Simulation summary

Compound; Space group; Theory; Current spin polarisation (positive for majority spin) [%]; Minimum plasma energy ħω_p over all directions [eV]; ωp (maximum over directions) [eV]; Resistivity–mean free path product [10⁻¹⁶ Ω m²]; Minimum ρλ over the transport axes [10⁻¹⁶ Ω m²]; Resistivity scaling figure of merit ρ0 × λ (worst axis) [10⁻¹⁶ Ω m²]
L10 NiPt; #123; r2SCAN; 13; 6.72; 7.36; 5.8; 5.5; 6.3